one NH3 molecule on free-standing graphene with a six-atom hole (one ring) by HSE06-D3(BJ) on r2SCAN+rVV10 geometries (remark: r2SCAN+rVV10 missed its lab check on the few such cases measured; one such state, which may not be the lowest) => energy relative to the free gas (dissociated and chemisorbed) -8.27 eV
one H2 molecule on free-standing monolayer 1H-WSe2 with two Se vacancies, one in each face and as close as they can be by HSE06-D3(BJ) on r2SCAN+rVV10 geometries (remark: r2SCAN+rVV10 missed its lab check on the few such cases measured; the gas bonds to the opening on its way, and may stay there; the molecule splits and forms again on the way; the molecule can also react with the sheet; partly strain, at r2SCAN+rVV10's lattice constant) => ΔE$_{TS}$ for permeation (vs. free gas) 0.94 eV, penetration barrier relative to the physisorption minimum 1.06 eV
one HF molecule on free-standing monolayer h-BN with a triangular nine-atom hole (six B and three N) whose 9 rim atoms each carry one H by RPBE-D3(0) on r2SCAN+rVV10 geometries (remark: r2SCAN+rVV10 missed its lab check on the few such cases measured; a lower path may be missing; partly strain, at r2SCAN+rVV10's lattice constant; only a gas that has settled in a well meets a barrier) => ΔE$_{TS}$ for permeation (vs. free gas) -0.202 eV
one Xe atom on free-standing monolayer h-BN with a triangular nine-atom hole (six B and three N) whose 9 rim atoms each carry one H by HSE06-D3(BJ) on r2SCAN+rVV10 geometries (remark: r2SCAN+rVV10 missed its lab check on the few such cases measured; partly strain, at r2SCAN+rVV10's lattice constant) => ΔE$_{TS}$ for permeation (vs. free gas) 0.36 eV, penetration barrier relative to the physisorption minimum 0.60 eV
one He atom on free-standing graphene with a divacancy whose 4 rim atoms are replaced by O by HSE06-D3(BJ) on r2SCAN+rVV10 geometries (remark: r2SCAN+rVV10 missed its lab check on the few such cases measured; partly strain, at r2SCAN+rVV10's lattice constant) => ΔE$_{TS}$ for permeation (vs. free gas) 1.25 eV, penetration barrier relative to the physisorption minimum 1.27 eV
one Ne atom on free-standing graphene with a divacancy whose 4 rim atoms are replaced by O by rev-vdW-DF2 on r2SCAN+rVV10 geometries (remark: r2SCAN+rVV10 missed its lab check on the few such cases measured; partly strain, at r2SCAN+rVV10's lattice constant) => ΔE$_{TS}$ for permeation (vs. free gas) 2.69 eV, penetration barrier relative to the physisorption minimum 2.73 eV
one N2 molecule on free-standing monolayer 1H-MoS2 with one S vacancy in the upper face by HSE06-D3(BJ) on r2SCAN+rVV10 geometries (remark: r2SCAN+rVV10 missed its lab check on the few such cases measured; one such state, which may not be the lowest) => energy relative to the free gas (chemisorbed) 0.228 eV
one Ar atom on free-standing graphene with a 21.8° tilt boundary of pentagons and heptagons by r2SCAN+rVV10 (remark: r2SCAN+rVV10 missed its lab check on the few such cases measured; bonds of the sheet break open) => ΔE$_{TS}$ for permeation (vs. free gas) 15.27 eV, penetration barrier relative to the physisorption minimum 15.38 eV
one Kr atom on free-standing monolayer h-BN with a triangular nine-atom hole (six B and three N) whose 9 rim atoms each carry one H by RPBE-D3(0) on r2SCAN+rVV10 geometries (remark: r2SCAN+rVV10 missed its lab check on the few such cases measured; partly strain, at r2SCAN+rVV10's lattice constant) => ΔE$_{TS}$ for permeation (vs. free gas) 0.141 eV, penetration barrier relative to the physisorption minimum 0.30 eV
lone He atom on a substrate-free monolayer of hexagonal BN with one vacant N site, the relaxed defect's two sides differ, and one is called the upper by RPBE-D3(0) on r2SCAN+rVV10 geometries (remark: r2SCAN+rVV10 missed its lab check on the few such cases measured; partly strain, at r2SCAN+rVV10's lattice constant) => ΔE$_{TS}$ for permeation (vs. free gas) 3.66 eV, barrier to pass through the sheet from its physisorption well on the upper side 3.68 eV
single HF molecule interacting with a perfect freestanding hexagonal SiO$_2$ bilayer by r2SCAN+rVV10 (remark: r2SCAN+rVV10 missed its lab check on the few such cases measured; only a gas that has settled in a well meets a barrier) => ΔE$_{TS}$ for permeation (vs. free gas) -0.078 eV
one Kr atom on free-standing graphene with a six-atom hole (one ring) whose 6 rim atoms each carry one H by RPBE-D3(0) on r2SCAN+rVV10 geometries (remark: r2SCAN+rVV10 missed its lab check on the few such cases measured; partly strain, at r2SCAN+rVV10's lattice constant) => ΔE$_{TS}$ for permeation (vs. free gas) 2.73 eV, penetration barrier relative to the physisorption minimum 2.87 eV
single helium atom on a suspended single-layer 1H-MoS$_2$ membrane with one sulfur atom missing from its upper side by HSE06-D3(BJ) on r2SCAN+rVV10 geometries (remark: r2SCAN+rVV10 missed its lab check on the few such cases measured; partly strain, at r2SCAN+rVV10's lattice constant) => ΔE$_{TS}$ for permeation (vs. free gas) 5.13 eV, barrier to pass through the sheet from its physisorption well on the upper side 5.17 eV
defect-free freestanding 1H-MoS$_2$ monolayer with one Ar atom on it by r2SCAN+rVV10 (remark: r2SCAN+rVV10 missed its lab check on the few such cases measured) => ΔE$_{TS}$ for permeation (vs. free gas) 13.35 eV, physisorption energy (negative if bound) -0.092 eV, penetration barrier relative to the physisorption minimum 13.44 eV